Simulation summary

We ran harmonic transition-state theory on optB88-vdW//rev-vdW-DF2 on the reaction Co(CO)3(NO)* → Co(CO)3* + NO* on Si-terminated CoSi2(111) precovered with 3.6 CO per nm² (cell cross-section 1.12 nm^2) (remark: the same calculation in rev-vdW-DF2 missed its lab check on clean surfaces' barriers; the path may rise further; only an estimate, as no saddle converged; may be too fast, as any rise to the separated fragments isn't counted) and found that its base-10 logarithm of the forward reaction rate constant in s⁻¹ at 200 °C is 2.9, its base-10 logarithm of the forward reaction rate constant in s⁻¹ at 300 °C is 4.3, its base-10 logarithm of the forward reaction rate constant in s⁻¹ at 400 °C is 5.2 and its log10 of the reactive sticking coefficient at 300 °C, neglecting site blocking by the layer is -7.4.